Simulation summary

Calculations on a 2D sheet of GaTe (gallium(II) telluride) (on the lattice of GaSe) with HSE06@PBE yield a computed bandgap of 1.32 eV. With DFT-PBEsol, we obtain for a sheet of InSbSe2Te a lowest optical phonon frequency at Γ (imaginary shown as negative) of 23.37 cm⁻¹. With PBE0@PBE, we obtain for Mg2H2SnO5 [Imm2] a computed bandgap of 5.02 eV. Calculations on MoNbN [P3m1] with r2SCAN+D3(BJ)-ATM+SOC yield a mean density of states in a window of roughly ±0.2 eV centred on EF of 0.605 states/eV per atom and a mean Fermi speed of 5.637 10⁵ m/s.